Crystal, Space group, System, Functional, Remark, Result
cubic Laves phase NbCr2, -, "sodium on the niobium site (NaNb), 1 out of 8", r2SCAN, -, D(E) averaged from about 0.4 eV below to about 0.4 eV above EF 0.762 states/eV per atom
Rh2Ga2Ge(10-10) slab, P-3m1, thickness t = 10.7 Å, AM05, -, D(E) averaged from about 0.2 eV below to about 0.2 eV above EF 0.542 states/eV per atom
La4AsTe7, P-4m2, "neutral Te vacancy (site 3 of 5), 24-atom cell", r2SCAN, -, "avg. 1NN radial relaxation around the defect (+ outward, − inward) -0.006 Å; largest displacement of a host atom 0.061 Å"
TiSi2NbC4, P3m1, "neutral Nb vacancy, 32-atom cell", HSE06, -, D(E) averaged from about 0.4 eV below to about 0.4 eV above EF 0.151 states/eV per atom
Pd5HgAs, P4/mmm, -, HSE06, -, D(E) averaged from about 0.4 eV below to about 0.4 eV above EF 0.284 states/eV per atom
Hf4ZrCo5, P4/mmm, "(101) surface, 9.2 Å film", HSE06, -, net spin moment 0.41 μB/atom
LaRhIn, P31m, "neutral lanthanum on the indium site (LaIn), 27 atoms per supercell, pure elements as reference", r2SCAN+SOC, -, E_f 0.46 eV
Cr4GeSe8, F-43m, "neutral selenium vacancy (VSe) (3-fold site), supercell of 26 atoms", r2SCAN+rVV10, -, D(E) averaged from about 0.4 eV below to about 0.4 eV above EF 0.179 states/eV per atom; degree of spin polarisation around EF 40.19 %; total spin moment ms of the cell 24.31 μB; largest atomic spin magnetic moment 3.242 μB
Sc5Sb4Se, Immm, "neutral antimony on the scandium site (SbSc) (site 2 of 3), supercell of 30 atoms", r2SCAN+SOC, -, D(E) averaged from about 0.4 eV below to about 0.4 eV above EF 0.280 states/eV per atom
Ca2PtO4, Pbam, -, GW (G₀W₀@r2SCAN), -, calculated band-gap energy 2.83 eV
Mg4RhNi(100) slab, I422, thickness t = 9.3 Å, TM, -, WF 3.48 eV
Ca2Pb, Pnma, "neutral copper in an interstitial position (Cu_i), Pb-rich environment, 24 atoms per supercell", PBEsol+D3(BJ), doubtful: it includes the strain energy of another functional's geometry, E_f 1.08 eV
Zr2WGe2, P4/mbm, -, PET-OMAD-S (machine-learned potential), -, elastic modulus C44 109.0 GPa; isotropic Poisson ratio (VRH) 0.259; longitudinal sound velocity vl (polycrystalline) 5.372 km s⁻¹; polycrystalline shear wave velocity 3.065 km s⁻¹; θD from elastic constants 392.0 K
Ta3CSe3, R-3, "two-dimensional (2D) nanosheet, 1L nanosheet", rVV10, -, ΔHf -0.57 eV/atom
Cd4SSeTe2, Pmm2, "neutral selenium on the tellurium site (SeTe), 32 atoms per supercell, pure elements as reference", PET-OMat-S+D3(BJ) (machine-learned potential), -, E_f -0.43 eV
Sr2CdAs2, Cmc21, "neutral arsenic vacancy (VAs) (8-fold site), supercell of 30 atoms", AM05, -, total spin moment ms of the cell 0.999 μB; largest atomic spin magnetic moment 0.078 μB
MgCd5Y3Ag3, Imm2, -, HSE06, -, D(E) averaged from about 0.4 eV below to about 0.4 eV above EF 0.359 states/eV per atom; mixing energy relative to Mg2YAg and Cd2YAg in the F-43m structure 4.730 meV atom⁻¹
CaPbO3(100) slab, Pnma, thickness t = 11.8 Å, PBEsol, -, E_vac − E_CBM 5.57 eV
ScCuOS, R-3m, "(11-20) surface, 5.4 Å film", HSE06, -, valence band maximum below the vacuum level 4.91 eV
BiNbO4, Cmc21, -, HLE17, doubtful, electron effective mass m* 1.08 m₀
TaW3S7Te, P3m1, -, LDA, -, D(E) averaged from about 0.4 eV below to about 0.4 eV above EF 0.214 states/eV per atom
As2S5, C2/c, "selenium on the sulfur site (SeS) (site 2 of 3), 1 out of 20", rVV10, -, substitutional energy 0.19 eV
tetragonal YSi2, -, "cerium on the yttrium site (CeY), 1 out of 10", HSE12s, -, D(E) averaged from about 0.4 eV below to about 0.4 eV above EF 0.430 states/eV per atom
Sc3SnO, P4/mbm, -, r2SCAN, -, ΔHf -1.65 eV/atom